Calculated properties

crystal & case & theory & remark & result \\
\hline
lone potassium atom on a free-standing one-layer 1H-MoS2 membrane with one vacant S column (two S atoms missing) & at the transition state for passing through & r2SCAN+rVV10 & - & deformation energy of the sheet 4.91 eV \\
isolated system of one neutral oxygen atom and one neutral magnesium atom & lowest electronic state found, head-on collision, by centre-of-mass energy & scalar-relativistic r2SCAN & not checked against measurements & distance of closest approach (at 1 eV) 1.349 Å; distance of closest approach (at 3 eV) 1.286 Å; distance of closest approach (at 10 eV) 1.151 Å; distance of closest approach (at 30 eV) 0.957 Å; distance of closest approach (at 100 eV) 0.674 Å; distance of closest approach (at 300 eV) 0.4762 Å \\
Mo(NH2)Cl2* decomposition to Mo(NH2)Cl* + Cl* over Mo/N-terminated β-Mo2N(001) & - & harmonic transition-state theory on RPBE//rev-vdW-DF2 & the program warned about an electronic state & log10 of the backward rate constant in s⁻¹ (300 °C, per site at unit coverages) 10.4 \\
bare Cu(111) & reaction AcOH → OAc* + H* (by O-H scission; AcOH = acetic acid), 0.88 nm² cell, gas at 10 Pa & transition-state theory on r2SCAN+rVV10 & this method missed its lab check on sticking probabilities & Arrhenius activation energy of the reaction from the adsorbed state (250 °C) 0.51 eV; log10 of the prefactor of the reaction from the adsorbed state in s⁻¹ (250 °C) 13.1; log10 of the rate constant of the reaction from the adsorbed state in s⁻¹ (250 °C) 8.1; log10 of the reverse rate constant in s⁻¹ (250 °C) 3.1; log10 of the reaction probability per collision (250 °C) -2.3 \\
2Cl_S (adjacent sites, opposite S planes) in freestanding 1L 2H-MoS2 & - & dielectric-dependent range-separated hybrid r2SCAN & - & most stable charge with Fermi level in mid gap 1 e; highest stable charge 2 e; lowest stable charge -1 e \\
e + AlCl(OH2) → H2O + AlCl+ + 2e (dissociative ionization, gas phase) & - & CCSD(T)//ωB97X-D3(BJ) & not checked against measurements & thermochemical threshold energy at 0 K 9.52 eV \\
Co(CH3C(CH2)CH3)Cl adsorbed on Al/Co-terminated CoAl(110) & - & rev-vdW-DF2 & - & net Bader charge on the adsorbate -1.09 e; work function change on adsorption (one adsorbate per 0.91 nm²) -0.57 eV; highest harmonic wavenumber of the adsorbate 3018 cm-1 \\
gas-phase dissociative electron attachment e⁻ + Zn(OH)(iPr-amd) → Zn(iPr-amd) + OH⁻ & iPr-amd: N,N'-diisopropylacetamidinato & r2SCAN-D4//ωB97X-D3(BJ) & not checked against measurements & thermochemical threshold energy at 0 K 2.53 eV \\
α-cristobalite SiO2(101) surface with 4.9 NH2/nm² & band of the symmetric N-H stretch of weakly hydrogen-bonded NH2 bonded to Si (one mode per cell) at the reacting site before the step N-H* + SiMe3(NMe2) → N-SiMe3* + HNMe2, 1.6 nm² cell & r2SCAN+rVV10 & one of several forms of this termination & mean length of the stretching bonds 1.015 Å; Cartesian force constant between the bond's two atoms (along the bond) 40.8 eV/Å²; hydrogen-bond length from H to N 2.47 Å \\
isolated system of one neutral technetium atom and one neutral platinum atom & lowest electronic state found, spin-unrestricted & scalar-relativistic r2SCAN & - & expectation value of S² (0.9 Å apart) 8.76; expectation value of S² (1 Å apart) 3.78; expectation value of S² (1.1 Å apart) 3.77; expectation value of S² (1.2 Å apart) 0.75; expectation value of S² (1.3 Å apart) 0.75; expectation value of S² (1.4 Å apart) 0.75 \\
tetragonal (P42/nmc) ZrO2 with Lu on 3.12% of the cation sites and Ta on 3.12% of the cation sites & stress-free, one quasi-random Zr30LuTaO64 cell & r2SCAN & not checked against measurements & calculated band gap (counting any defect levels) 4.32 eV \\
F-atom loss on electron ionization of gaseous RuF2 (products: RuF⁺ + F + 2 e⁻) & - & B2GP-PLYP-D3(BJ)//ωB97X-D3(BJ) & not checked against measurements & thermochemical threshold energy at 0 K 13.40 eV \\
amorphous In-Ga oxide (In:Ga = 3:1) & O atom (bonded to 4 In; 3.28 Å from the defect) at an O vacancy (charge 0; the missing O was bonded to 2 In and 1 Ga; nearest metals Ga at 1.6 Å, In at 2.0 Å, In at 2.2 Å, Ga at 3.0 Å and In at 3.5 Å) & LAK on r2SCAN geometries & such values missed their lab check; a learned potential made the glass; the sign means little, as η is near 1 & quadrupole coupling C_Q of ¹⁷O 1.65 MHz \\
amorphous In-Ga-Zn oxide (In:Ga:Zn = 1:2:1) & Ga atom (neighbours O at 1.80, 1.90, 1.92, 2.02 and 2.20 Å; H at 2.19 Å; nearest metal In at 2.99 Å; 2.19 Å from the defect) at interstitial H (charge 0; as H on metal; nearest metals Zn at 1.8 Å, Ga at 2.2 Å, In at 3.2 Å, In at 3.3 Å and Ga at 3.3 Å) & HSE06 on r2SCAN geometries & a learned potential made the glass; the structure isn't a minimum in HSE06; this form is never the stable one in HSE06 & net s spin on the atom (in its PAW sphere) -0.006 electrons; net p spin on the atom (in its PAW sphere) -0.002 electrons; net d spin on the atom (in its PAW sphere) 0.010 electrons \\
lanthanum-doped wurtzite GaN (8.33% of cation sites) & (0001) film at +3% biaxial strain, one quasi-random Ga44La4N48 cell, single domain & r2SCAN & not checked against measurements & elastic constant C11 257 GPa; elastic constant C12 88 GPa; elastic constant C13 87 GPa; elastic constant C33 294 GPa; elastic constant C44 86 GPa \\
amorphous In-Ga-Zn-O (In:Ga:Zn = 1:1:2) & O atom (neighbours Ga at 1.85 Å (which has 4 O), Zn at 1.96 Å (4 O), Zn at 2.06 Å (4 O), In at 2.27 Å (6 O); 2.86 Å from the defect) at an O vacancy (charge +2; the missing O was bonded to 1 In, 1 Ga and 2 Zn; nearest metals Zn at 2.4 Å, In at 2.4 Å, Zn at 2.6 Å, Ga at 2.8 Å and Ga at 3.6 Å), 1 eV broadening, energy scale calibrated to ZnO's measured peak & LAK with a full core hole on r2SCAN geometries & such values missed their lab check; a learned potential made the glass; includes a lasting rearrangement of the glass & onset of the O K-edge absorption (where the cross-section reaches 0.25 Mb) 531.88 eV; centroid of the O K-edge absorption (over 528 to 548 eV) 538.70 eV; peak energy of the O K-edge absorption (1st of 4 peaks) 534.0 eV; peak energy of the O K-edge absorption (2nd of 4 peaks) 536.2 eV; peak energy of the O K-edge absorption (3rd of 4 peaks) 538.4 eV; peak energy of the O K-edge absorption (4th of 4 peaks) 543.2 eV \\